First-principles data

Mg3S2Se [Immm] | DFT (PBEsol) | bulk elastic modulus: 74 GPa
WTiSi4 [P4/nmm] | DFT (PBEsol) (remark: without LO-TO splitting) | highest optical phonon frequency at Γ: 418 1/cm
Co6In2CN [Fm-3m] | DFT (r2SCAN) | volume: 11.2 Å^3/atom
In2Al2P3As [P-4m2] | GFN1-xTB (tight binding) | volume: 24.0 Å^3/atom
SnGeTe3 [R-3] | rVV10 | mass per unit volume: 5.796 g/cm^3 | avg. NN distance r_NN: 2.848 angstrom | lattice parameter along the a axis: 7.271 angstrom | average distance from the Te site to its 3 nearest neighbors: 2.963 angstrom
GaNbO4 [F-43m] | DFT (PBEsol) (remark: without LO-TO splitting) | highest optical phonon frequency at Γ: 1013 1/cm
BaRu [P63/mmc] | WC | computed energy band gap: 0.00 eV
InAlPSb [P2221] | revTPSS | volume: 27.3 Å^3/atom
Ti2VCN2 [I4/mmm] | SCAN | density of states within about 0.2 eV of the Fermi energy: 0.387 states/eV per atom
Pd2Cu2Zn [I4/mmm] | SCAN (remark: doubtful: it includes the strain energy of another functional's geometry) | formation enthalpy: -0.31 eV atom⁻¹
Yb4AgPt3Sb4 [P-43m] | optB86b-vdW (remark: doubtful: it includes the strain energy of another functional's geometry) | E_mix (ref. YbPtSb and YbAgSb, both F-43m): 4.242 meV/atom
BaBi2O6 [P-31m] | PET-OMat-S (machine-learned potential) | elastic stiffness coefficient c44: 25.20 GPa | Poisson's ratio (Hill): 0.313 | v_L (polycrystal): 3.955 km/s | polycrystalline transverse sound velocity: 2.062 km/s | Debye characteristic temperature from elastic data: 260.5 K